Computed values

PBEsol run on RuWO4 (No. 65) finished: atomic volume = 10.7 A^3/atom
PBEsol run on MnFeNi2 (Pmmm) (remark: not the ground state) finished: atomic volume = 10.7 A^3/atom
PBEsol run on V4CrCo3 (No. 123), (001) biaxial strain, ε = +1% finished: atomic volume = 11.8 A^3/atom
HSE06 run on Ga4SiC4 (No. 186) finished: atomic volume = 11.9 A^3/atom